First-principles data

tetragonal DyAsO$_{4}$ (dysprosium arsenate) in I4$_{1}$/amd, No. 141 | r2SCAN | maximum local spin moment: 4.849 μB
hexagonal MnSn in P6/mmm, No. 191, (10$\bar{1}$1) surface plane, 4.2 Å thick | optB86b-vdW | maximum local spin moment: 3.578 μB
InGa2N2As in P3m1, neutral Ga vacancy (next to 4 N), 48-atom cell | r2SCAN | maximum local spin moment: 0.198 μB
CsCl-type ScCo | r2SCAN+rVV10 (remark: doubtful: the moment doesn't fit the electron count, so bands are partly filled on this k-mesh) | maximum local spin moment: 1.021 μB
orthorhombic ScCoH$_{3}$ in Cmcm, No. 63, (100) surface plane, 3.4 Å thick | LDA | maximum local spin moment: 0.804 μB
monoclinic Cs$_{2}$K$_{2}$OsO$_{4}$ in C2/m, No. 12 | r2SCAN+D3(BJ)-ATM | maximum local spin moment: 0.955 μB
monoclinic KMnF$_{4}$ (potassium tetrafluoromanganate(III)) in P2$_{1}$/c, No. 14, (010) surface plane, 3.8 Å thick | PBEsol+U | maximum local spin moment: 3.791 μB
monoclinic AmI$_{2}$ (americium(II) iodide) in P2$_{1}$/c, No. 14, (001) surface plane, 15.2 Å thick | HSE06 | maximum local spin moment: 6.731 μB
tetragonal Rb$_{3}$Mn$_{2}$Br$_{7}$ in I4/mmm, No. 139, (001) surface plane, 13.6 Å thick | HLE16 (remark: not the ground state) | maximum local spin moment: 4.648 μB
hexagonal Na$_{6}$FeS$_{4}$ in P6$_{3}$mc, No. 186 | r2SCAN | maximum local spin moment: 3.353 μB
rhombohedral ZnMoF$_{6}$ in R$\bar{3}$, No. 148, (11$\bar{2}$0) surface plane, 7.8 Å thick | r2SCAN+rVV10 | maximum local spin moment: 1.846 μB
NiC2O4 in P21/c | r2SCAN (remark: not the ground state) | maximum local spin moment: 1.710 μB